1. α-quartz SiO2(0001) with 9.7 geminal silanol groups/nm², dosed with 2.8 HF/nm², one impact of a neutral 50 eV Ar atom, incident along the normal, on a line that passes 1.49 Å from H 2.4 Å above the top and 1.65 Å from O 1.6 Å above the top, slab at 0 K, depths below the host's highest atom, negative above it: r²SCAN molecular dynamics (remark: the total energy wasn't well conserved; one trajectory, not a mean) gain in potential energy (at 27.6 fs) 15.67 eV, gain in potential energy (at 29.6 fs) 17.77 eV, gain in potential energy (at 47.8 fs) 18.32 eV, gain in potential energy (at 94.3 fs) 30.67 eV, gain in potential energy (at 175 fs) 24.52 eV, gain in potential energy (at 252.1 fs) 21.14 eV
2. clean (110) surface of GaAs, recoil ejection of Ga from the surface, 6.752 eV recoil of an Ga lying 0.66 Å below the topmost atom (3 Ga-As bonds to the surface) at 25° to the outward normal, random open azimuth, 1.35 nm² supercell, 0 K, one trajectory: r²SCAN molecular dynamics gain in potential energy (at 13.66 fs) 0.87 eV, gain in potential energy (at 27.91 fs) 2.12 eV, gain in potential energy (at 44.15 fs) 2.66 eV, gain in potential energy (at 61.7 fs) 3.03 eV, gain in potential energy (at 80.5 fs) 3.55 eV, gain in potential energy (at 104.86 fs) 4.22 eV
3. wurtzite ZnO(10-10), initially bare, with O replaced by 2 F at 4.5 per nm², recoil ejection of ZnF from the surface, outward-normal kick to the whole ZnF group incl. shared ligands, 1 Zn-O, 4 Zn-F and 1 F-Zn bonds to the surface, Zn 0.88 Å below the highest atom, 1.34 nm² cell, 0 K, one trajectory, 7.219 eV recoil: r²SCAN molecular dynamics (remark: may be off, as the trajectory didn't conserve energy well) gain in potential energy (at 14.16 fs) 0.73 eV, gain in potential energy (at 27.95 fs) 1.31 eV, gain in potential energy (at 42.36 fs) 2.08 eV, gain in potential energy (at 58.47 fs) 2.92 eV, gain in potential energy (at 79.42 fs) 3.78 eV, gain in potential energy (at 100.42 fs) 4.00 eV
4. reconstructed OH-terminated amorphous InGaZnO4 surface with 0.9 HCl/nm² added, recoil ejection of InCl from the surface, 10.08 eV center-of-mass recoil of InCl along the outward normal, with its In atom 1.94 Å below the highest atom and 5 In-O bonds to the substrate, cell area 1.16 nm², T = 0 K, one trajectory: r²SCAN molecular dynamics (remark: may be off, as the trajectory didn't conserve energy well; a learned potential made the glass) gain in potential energy (at 176.8 fs) 6.83 eV, gain in potential energy (at 233.8 fs) 6.99 eV, gain in potential energy (at 285.92 fs) 6.66 eV, gain in potential energy (at 342.76 fs) 7.55 eV
5. clean (100) surface of silicon with buckled dimers in a p(2×2) arrangement, one impact of a neutral 50 eV Ar atom, incident at 0° to the surface normal, trajectory 1.31 Å and 0.90 Å from two Si atoms at 0.7 Å and 1.4 Å below the top respectively, 0 K slab, depth zero at the host's highest atom and increasing inward: r²SCAN molecular dynamics (remark: one trajectory, not a mean) gain in potential energy (at 349.7 fs) 25.69 eV
6. bare Cu(111) slab, one impact of a neutral 75 eV Ar atom, θi = 0° from the normal, aim point 0.1 Å off the center of the widest top-layer gap, impact parameter b = 1.36 Å (top Cu) and 1.47 Å (top Cu), T_slab = 0 K, depth = 0 at the topmost host atom, positive downward: r²SCAN molecular dynamics (remark: one trajectory, not a mean) gain in potential energy (at 22.7 fs) 22.56 eV, gain in potential energy (at 27.3 fs) 15.05 eV, gain in potential energy (at 48.4 fs) 36.24 eV, gain in potential energy (at 137.6 fs) 38.45 eV, gain in potential energy (at 243 fs) 23.24 eV, gain in potential energy (at 303.9 fs) 19.73 eV
7. rearranged form of fluorinated β-Ga2O3(010), with terminal F and bridging F, recoil ejection of O from the surface, kick along the outward normal to the O atom, which has 4 O-Ga bonds to the surface and lies 3.01 Å below the highest atom, 1.37 nm² cell at 0 K, one trajectory after a recoil of 11.9 eV: r²SCAN molecular dynamics gain in potential energy (at 4.58 fs) 1.44 eV, gain in potential energy (at 9.69 fs) 3.62 eV, gain in potential energy (at 15.37 fs) 4.84 eV, gain in potential energy (at 23.47 fs) 7.31 eV, gain in potential energy (at 34 fs) 8.73 eV, gain in potential energy (at 47.88 fs) 8.96 eV
8. surface of amorphous HfO2, initially bare, with 2.5 HCl per nm² added, recoil ejection of Hf from the surface, out-of-plane outward kick to Hf, recoil energy 19.06 eV, surface bonds 5 Hf-O and 2 Hf-Cl, 1.56 Å below the highest atom, 1.19 nm² cell, T 0 K, one MD run: r²SCAN molecular dynamics (remark: may be off, as the trajectory didn't conserve energy well; a learned potential made the glass) gain in potential energy (at 11.8 fs) 1.43 eV, gain in potential energy (at 23.8 fs) 2.91 eV, gain in potential energy (at 37.3 fs) 4.66 eV, gain in potential energy (at 52.3 fs) 6.46 eV, gain in potential energy (at 70.3 fs) 9.28 eV, gain in potential energy (at 95.8 fs) 11.95 eV
9. initially bare Al(100), then modified (added F: 12.6 per nm²), recoil ejection of AlF from the surface, kick along the outward normal to the group AlF as a whole with ligands that it shared with its neighbours, which has 5 Al-F, 2 Al-Al and 1 F-Al bonds to the surface and whose Al lies 1.16 Å below the highest atom, 1.27 nm² cell at 0 K, one trajectory after a recoil of 13.35 eV: r²SCAN molecular dynamics gain in potential energy (at 72.1 fs) 6.18 eV, gain in potential energy (at 87.09 fs) 7.04 eV, gain in potential energy (at 107.18 fs) 8.97 eV, gain in potential energy (at 141.3 fs) 9.48 eV
10. NH2/NH-terminated amorphous Si3N4 after structural rearrangement, one impact of a neutral 35 eV Ar atom, incidence along the normal, b = 0.60 Å to H at height 0.7 Å above the top and b = 0.66 Å to N at the top, aimed 0.1 Å from the highest Si atom, slab at 0 K, depths referenced to the host's highest atom, positive below, negative above: r²SCAN molecular dynamics (remark: the total energy wasn't well conserved; one trajectory, not a mean; a learned potential made the glass) gain in potential energy (at 1 fs) -0.01 eV, gain in potential energy (at 6 fs) 0.08 eV, gain in potential energy (at 11 fs) 1.05 eV, gain in potential energy (at 16.1 fs) 5.09 eV, gain in potential energy (at 21.2 fs) 10.07 eV, gain in potential energy (at 22.6 fs) 10.34 eV
11. H/W(110) at a coverage of 1.2 atoms/nm², recoil ejection of W from the surface, single MD trajectory, 11.1 eV outward normal recoil of W (10 W-W, 1 W-H surface bonds, depth 1.10 Å below the top atom), cell area 0.85 nm², 0 K: r²SCAN molecular dynamics gain in potential energy (at 164.27 fs) 9.59 eV, gain in potential energy (at 211.48 fs) 9.75 eV, gain in potential energy (at 267.52 fs) 10.05 eV
12. bare Pt(111) slab, one impact of a neutral 4 eV Xe atom, approach at 45° from perpendicular, extrapolated incoming path passing two first-layer Pt atoms at 0.89 and 1.11 Å, target temperature 0 K, depth increasing inward from the highest host atom: r²SCAN molecular dynamics (remark: one trajectory, not a mean) gain in potential energy (at 400.4 fs) 0.77 eV
13. Cl-covered Si0.5Ge0.5(100)(2×1) (two Cl per dimer, one on each atom), one impact of a neutral 25 eV Ar atom, incident along the surface normal, aim point 0.1 Å from the topmost Si, trajectory 0.64 Å from Cl (1.9 Å above the top) and 0.10 Å from a top Si, T = 0 K, depth measured down from the topmost host atom (negative above): r²SCAN molecular dynamics (remark: one trajectory, not a mean) gain in potential energy (at 1.2 fs) -0.01 eV, gain in potential energy (at 7.1 fs) 0.07 eV, gain in potential energy (at 13 fs) 1.00 eV, gain in potential energy (at 19.3 fs) 6.22 eV, gain in potential energy (at 25.6 fs) 11.57 eV, gain in potential energy (at 29.6 fs) 8.63 eV
14. initially bare Ge(100), with buckled dimers (p(2×2)), then modified (added O: 18.8 per nm²), recoil ejection of GeO from the surface, kick along the outward normal to the group GeO as a whole with ligands that it shared with its neighbours, which has 3 Ge-O and 1 O-Ge bonds to the surface and whose Ge lies 1.11 Å below the highest atom, 1.28 nm² cell at 0 K, one trajectory after a recoil of 18.21 eV: r²SCAN molecular dynamics gain in potential energy (at 8.5 fs) 1.84 eV, gain in potential energy (at 17.42 fs) 4.44 eV, gain in potential energy (at 27.17 fs) 6.76 eV, gain in potential energy (at 38.78 fs) 9.17 eV, gain in potential energy (at 52.98 fs) 10.76 eV, gain in potential energy (at 73.33 fs) 11.79 eV
15. initially bare cubic TaN(100), then modified (added F: 5.2 per nm²), recoil ejection of F from the surface, outermost F coordinated to 1 Ta of the surface, one run after a 6.21 eV kick straight out along the normal, lateral cell area 0.77 nm², 0 K: r²SCAN molecular dynamics (remark: the fragment may still share charge with the slab where its flight was stopped) gain in potential energy (at 7.09 fs) 1.45 eV, gain in potential energy (at 15.59 fs) 3.10 eV, gain in potential energy (at 24.29 fs) 4.04 eV, gain in potential energy (at 36.88 fs) 4.61 eV, gain in potential energy (at 51.23 fs) 4.87 eV
16. bare monoclinic WO3(001), recoil ejection of WO from the surface, kick along the outward normal to the group WO as a whole, which has 5 W-O bonds to the surface and whose W lies 1.65 Å below the highest atom, 1.08 nm² cell at 0 K, one trajectory after a recoil of 13.67 eV: r²SCAN molecular dynamics (remark: may be off, as the trajectory didn't conserve energy well) gain in potential energy (at 179.51 fs) 8.96 eV, gain in potential energy (at 218.5 fs) 9.22 eV, gain in potential energy (at 260.5 fs) 9.98 eV, gain in potential energy (at 311.5 fs) 10.56 eV, gain in potential energy (at 356.5 fs) 10.53 eV
17. monolayer of MoS2, then modified (S replaced by 2 O: 8.6 per nm²), recoil ejection of MoO from the surface, kick along the outward normal to the group MoO as a whole with ligands that it shared with its neighbours, which has 3 Mo-S, 3 Mo-O and 1 O-Mo bonds to the surface and whose Mo lies 3.35 Å below the highest atom, 1.40 nm² cell at 0 K, one trajectory after a recoil of 11.96 eV: r²SCAN molecular dynamics gain in potential energy (at 125.77 fs) 8.32 eV, gain in potential energy (at 167.59 fs) 8.81 eV, gain in potential energy (at 221.59 fs) 8.95 eV
18. Mo(110), with half a layer of O in threefold hollows (2×1), one impact of a neutral 25 eV Kr atom, incident along the normal, aimed at a point 0.1 Å from the highest Mo atom, on a line that passes 1.77 Å from O 1.1 Å above the top and 1.78 Å from O 1.1 Å above the top, slab at 0 K, depths below the host's highest atom, negative above it: r²SCAN molecular dynamics (remark: one trajectory, not a mean) gain in potential energy (at 1.3 fs) -0.04 eV, gain in potential energy (at 9.8 fs) 0.02 eV, gain in potential energy (at 18.4 fs) 0.66 eV, gain in potential energy (at 27.3 fs) 3.07 eV, gain in potential energy (at 37.4 fs) 12.38 eV, gain in potential energy (at 40 fs) 14.78 eV
19. fluorinated monoclinic ZrO2(-111) surface with 18.0 F atoms per nm², recoil ejection of F from the surface, 25° off-normal (outward) kick at a random open azimuth to the topmost F with 1 F-Zr bond to the surface, 8.559 eV, one trajectory, 1.33 nm² cell, 0 K: r²SCAN molecular dynamics gain in potential energy (at 6.96 fs) 1.49 eV, gain in potential energy (at 13.69 fs) 3.09 eV, gain in potential energy (at 22.81 fs) 4.44 eV, gain in potential energy (at 34.98 fs) 5.44 eV, gain in potential energy (at 48.66 fs) 5.88 eV
20. clean (100) surface of TiN, one impact of a neutral 25 eV F atom, at normal incidence onto a 0 K slab, trajectory passing 1.08 Å from N at the top and 1.12 Å from Ti 0.2 Å lower, depths measured from the host's highest atom, positive downward, negative above: r²SCAN molecular dynamics (remark: one trajectory, not a mean) gain in potential energy (at 0.5 fs) -2.98 eV, gain in potential energy (at 4.3 fs) -3.58 eV, gain in potential energy (at 8 fs) -2.93 eV, gain in potential energy (at 11.9 fs) 4.23 eV, gain in potential energy (at 14.8 fs) 11.07 eV, gain in potential energy (at 18.8 fs) 4.95 eV
21. clean (110) surface of InP, recoil ejection of P from the surface, 6.967 eV recoil of an P lying 0.01 Å below the topmost atom (3 P-In bonds to the surface) at 50° to the outward normal, random open azimuth, 1.47 nm² supercell, 0 K, one trajectory: r²SCAN molecular dynamics gain in potential energy (at 12.78 fs) 1.69 eV, gain in potential energy (at 24.53 fs) 2.75 eV, gain in potential energy (at 37.75 fs) 3.55 eV, gain in potential energy (at 50.39 fs) 4.17 eV, gain in potential energy (at 67.21 fs) 4.72 eV, gain in potential energy (at 92.42 fs) 4.99 eV
22. clean (100) surface of HfN, recoil ejection of Hf from the surface, 10.5 eV Hf recoil perpendicular to and away from the surface, site 0.14 Å below the outermost atom, 5 Hf–N surface bonds, cell area 0.82 nm², 0 K, one run: r²SCAN molecular dynamics gain in potential energy (at 16.08 fs) 0.79 eV, gain in potential energy (at 32.89 fs) 2.34 eV, gain in potential energy (at 49.74 fs) 4.44 eV, gain in potential energy (at 72.19 fs) 6.12 eV, gain in potential energy (at 103.07 fs) 7.11 eV, gain in potential energy (at 136.75 fs) 8.12 eV
23. clean (110) surface of InAs, recoil ejection of As from the surface, 1.57 nm² slab at 0 K, outermost As with 3 bonds to substrate In, launched at 6.863 eV along the outward normal, single run: r²SCAN molecular dynamics gain in potential energy (at 13.93 fs) 0.78 eV, gain in potential energy (at 25.8 fs) 1.98 eV, gain in potential energy (at 42.39 fs) 3.34 eV, gain in potential energy (at 62.58 fs) 4.11 eV, gain in potential energy (at 86.14 fs) 4.58 eV, gain in potential energy (at 112.88 fs) 4.83 eV
24. bare bixbyite In2O3(111), recoil ejection of O from the surface, 7.58 eV O recoil perpendicular to and away from the surface, site 1.36 Å below the outermost atom, 4 O–In surface bonds, cell area 1.78 nm², 0 K, one run: r²SCAN molecular dynamics gain in potential energy (at 64.09 fs) 6.19 eV, gain in potential energy (at 81.71 fs) 6.36 eV